Computed values

Formula, Space group, Case, Method, IP [eV]
orthorhombic LiBC5(0 1 0) surface, "Amm2, #38", thickness t = 11.5 Å, PBE, 5.22
WMoS4, Pm, "sheet, 1 layer", PBE+D3(BJ), 5.81